DFT results

Calculations on LiCrF₅ (space group P2₁/c) with PBE+U yield an E_form of -2.86 eV per atom.
With PET-OMAD-S (machine-learned potential), we obtain for In₂CS (space group P3m1) an E_form of 0.26 eV per atom.
With AM05, we obtain for Mn₅Ge₃ (space group P6₃/mcm) (remark: doubtful: it includes the strain energy of another functional's geometry) an E_form of -0.11 eV per atom.
With MS2, we obtain for ordered Mo₀.₅W₀.₅Se₂ (space group P6̄m2) (remark: doubtful: it includes the strain energy of another functional's geometry) an E_form of -0.62 eV per atom.
With PBE, we obtain for NaMo2O4 (space group I41/amd) (remark: doubtful: it includes the strain energy of another functional's geometry) an E_form of -1.52 eV per atom.
With PBEsol, we obtain for Fe₃Co₂Mn (space group Cmmm) (remark: doubtful: it includes the strain energy of another functional's geometry) an E_form of 0.06 eV per atom.
With PBE+D3(BJ), we obtain for ReMo3S4Se4 (space group Pm) an E_form of -0.69 eV per atom.
Calculations on YGa₃Al₂N₆ (space group P3m1) with PET-MAD-S 1.6 (machine-learned potential) yield an E_form of -1.05 eV per atom.
Calculations on CaMg₂Fe₂Ga (space group P2₁/m) with PBE yield an E_form of 0.08 eV per atom.
With PBE+U, we obtain for Na₄InFe₃O₈ (space group C2/m) an E_form of -1.84 eV per atom.
With PBEsol, we obtain for CaTiCl5 (space group C2/c) an E_form of -1.94 eV per atom.
With PBEsol, we obtain for La₂FeGaO₆ (space group R3̄) (remark: doubtful: it includes the strain energy of another functional's geometry) an E_form of -2.57 eV per atom.
With TPSS, we obtain for GeSO₃ (space group P2₁/m) (remark: doubtful: it includes the strain energy of another functional's geometry) an E_form of -1.07 eV per atom.
With MACE-MPA-0 (machine-learned potential), we obtain for InGaAlSb₃ (space group P3m1) an E_form of -0.14 eV per atom.
With PET-MAD-S 1.6 (machine-learned potential), we obtain for InGaAl₄N₆ (space group Cm) an E_form of -1.19 eV per atom.
With MACE-MPA-0 (machine-learned potential), we obtain for CuZn₄ (space group C2/m) an E_form of -0.04 eV per atom.
With LDA+SOC, we obtain for SbB2N3 (space group C2/m) (remark: doubtful: it includes the strain energy of another functional's geometry) an E_form of -0.56 eV per atom.
With LDA, we obtain for ordered Zr₀.₂₅Ti₀.₇₅N (space group Cmmm) an E_form of -2.22 eV per atom.
With PBEsol, we obtain for GaNbO₄ (space group Cmmm) an E_form of -2.41 eV per atom.
With PET-OMAD-S (machine-learned potential), we obtain for Na4Sb3Br3 (space group Cm) an E_form of -0.80 eV per atom.
With r2SCAN, we obtain for Ti3CoNi4Si4 (space group Pm) an E_form of -0.71 eV per atom.
With revPBE, we obtain for LiCuIn₂ (space group F4̄3m) an E_form of 0.02 eV per atom.
Calculations on 6H-SiC (space group P63mc) with PW91 yield an E_form of -0.25 eV per atom. As measured, it has a formation enthalpy of -65.2 kJ/mol (6H, 298 K).
Calculations on SnSi3O8 (space group Fmm2) with r2SCAN yield an E_form of -2.60 eV per atom.